First-principles data

compound; symmetry; functional; result
SnGeSi6; R3m; DFT-PBE; "shear modulus (Hill average) 51.60 GPa; Young's modulus (Hill average) 126.1 GPa; elastic constant C11 150.6 GPa; elastic constant C12 41.96 GPa; elastic constant C13 34.41 GPa"
YIn3N4; Pm-3m; DFT (LDA); "density 7.971 g/cm³; mean distance to the nearest neighbour 2.336 Å; lattice constant a 4.672 Å; mean distance from the In site to its 6 nearest neighbours 2.336 Å"